Computed values

Within HSE06 on r2SCAN geometries, an O atom (bonded to 3 In and 1 Zn; 3.12 Å from the defect) at interstitial H (charge +1; as a hydroxyl; nearest metals Ga at 2.4 Å, Ga at 2.5 Å, In at 2.5 Å, In at 2.6 Å and Zn at 3.3 Å) in amorphous form of InGaZnO4 (remark: such values missed their lab check; a learned potential made the glass) is found to have a quadrupole coupling C_Q of ¹⁷O of 2.99 MHz.